Calculated properties

Y + Y system (two neutral atoms in free space), lowest electronic state found, relative to the separate atoms; scalar-relativistic Hartree-Fock (remark: not checked against measurements); pair potential V(r) at r = 0.3 Å: 9509.5 eV; pair potential V(r) at r = 0.35 Å: 6345.7 eV; pair potential V(r) at r = 0.4 Å: 4459.3 eV; pair potential V(r) at r = 0.45 Å: 3264.1 eV; pair potential V(r) at r = 0.5 Å: 2332.0 eV; pair potential V(r) at r = 0.6 Å: 1271.9 eV
wurtzite AlN with Li on 4.17% of the cation sites and Hf on 8.33% of the cation sites, stress-free, one quasi-random Al42Hf4Li2N48 cell, single domain; r2SCAN meta-GGA (remark: not checked against measurements); elastic stiffness coefficient c11 (Voigt notation): 355 GPa; elastic stiffness coefficient c12 (Voigt notation): 133 GPa; elastic stiffness coefficient c13 (Voigt notation): 113 GPa; elastic stiffness coefficient c33 (Voigt notation): 312 GPa; elastic stiffness coefficient c44 (Voigt notation): 110 GPa